Computed values

Ru-Ga compound RuGa2 (space group Fddd), at 3 GPa
functional: HSE06
wavenumber of the lowest-lying optical phonon at the Brillouin zone centre (negative if imaginary): 81.00 cm⁻¹

CdLiPSe4 (space group I-4)
functional: WC
computed band gap: 1.69 eV

Rh3K3TeSe5 (space group Cm)
functional: r2SCAN+SOC
remark: doubtful: it includes the strain energy of another functional's geometry
energy relative to the composition-weighted average of KRhSe2 and KRhTe2 in their R-3m forms: 12.04 meV atom⁻¹

Mg3CdS2Te2 (space group Pm), +1.5% biaxial strain parallel to (001)
functional: HISS
computed band gap: 2.26 eV

Ta-Ir compound Ta2Ir (space group I4/mmm)
functional: r2SCAN
mean atomic volume: 16.8 A^3/atom

Co-Ni-Cu-Al compound CoNiCuAl2 (space group P3m1)
functional: HSE06
mean atomic volume: 13.0 A^3/atom

Pd-Ag-Au-Sn compound Pd3AgAuSn (space group Pm)
functional: OFR2
D(E) averaged from about 0.4 eV below to about 0.4 eV above EF: 0.309 states/eV per atom

Cu2La6SiGeSe14 (space group P3), ε = -3.6% along [1-100], all other strain components zero
functional: r2SCAN0
computed smallest valence-to-conduction band gap at the same k-point: 3.383 eV

Ru2AlSi2 (space group P-3m1)
functional: r2SCAN
formation energy from the elements: -0.44 eV/atom

Ag-Cu compound Ag3Cu (space group P4/mmm)
functional: PBEsol
mean atomic volume: 15.3 A^3/atom

Ti-Ta-Al compound TiTa2Al2 (space group P4/mbm)
functional: SCAN
computed band gap: 0.00 eV

platinum disulphide (space group P63mc), (0001) biaxial strain, ε∥ = +1.6%, ε⊥ = 0
functional: r2SCANh
computed band gap: 1.44 eV
expt.: unstrained PtS2 (P-3m1): band gap 0.95 eV

Zr-Nb-Mo compound Zr2NbMo5 (space group C2/m)
functional: r2SCAN+SOC
D(E) averaged from about 0.2 eV below to about 0.2 eV above EF: 0.855 states/eV per atom

CdSiN2 (space group I-42d)
functional: r2SCAN+D3(BJ)-ATM
static dielectric constant ε0: 10.9

SrCuGe (space group P63/mmc), +1.6% biaxial strain in the (11-20) plane, other dimensions held
functional: HSE06
computed band gap: 0.00 eV

In2AgSbS2 (space group I-4m2)
functional: PET-MAD-S 1.6 (machine-learned potential)
mean atomic volume: 27.8 A^3/atom